First-principles data

* gaseous CdS⁻, doublet, anion of: cadmium monosulfide: ωB97X-D3(BJ) Hirshfeld charge on the Cd atom -0.17 e, Hirshfeld charge on the S atom -0.83 e, Hirshfeld spin population on the Cd atom 0.66, Hirshfeld spin population on the S atom 0.34
* gaseous InCl3(AsH3)⁺, doublet, in loosely held pieces, cation of: (arsine)trichloroindium: ωB97X-D3(BJ) (remark: DFT may falsely share the charge between the ion's pieces) Hirshfeld charge on the In atom 0.74 e, least positive Hirshfeld charge on one Cl atom -0.15 e, most positive Hirshfeld charge on one Cl atom -0.09 e, Hirshfeld spin population on the In atom 0.01, lowest Hirshfeld spin population on one Cl atom 0.00, highest Hirshfeld spin population on one Cl atom 0.23
* reaction of HF with GeH2(OH)–SnH3 (model compound for GeSn) that cleaves the Ge–Sn linkage in aqueous solution, associative pathway, 3 additional explicit waters, etchant concentration 1 mol/L: PBE0-D3(BJ)/SMD//B3LYP-D4 (remark: this method missed its lab check) Gibbs energy of the product complex relative to the separated reactants (25 °C) 25.1 kJ/mol
* isolated Sc atom on unsupported graphene with a divacancy whose rim has 4 C sites occupied by O: r²SCAN+rVV10 (remark: not checked against measurements; leaving the opening costs more) barrier to pass through the sheet from where it lands 0.78 eV, barrier to pass through the sheet from its deepest site 1.26 eV